Calculated properties

noncrystalline SiO₂ surface with 4.1 OH per 100 Å², etch step (*O)3SiF + Cl2(g) → (*O)2SiClF + *OCl (Cl2 breaking the Si-O back bond), site: Si, initial bonds: F 1.59 Å, O 1.60 Å, O 1.63 Å, O 1.63 Å, bond broken: 1.63 Å, cell area: 1.45 nm² by r2SCAN+rVV10 (remark: its electronic state is in doubt; one patch of a glass that a learned potential made; one site of one small amorphous model; the reference surface relaxed to a lower form; the surface is metastable, as it has a lower form) -> zero-point correction to the activation barrier (from the adsorbed state) -0.05 eV, zero-point correction to the transition-state energy (relative to the separated reactants) -0.04 eV